Mg2HgZnS4 (space group P-4m2)
functional: BEEF-vdW
average volume per atom: 23.5 Å^3/atom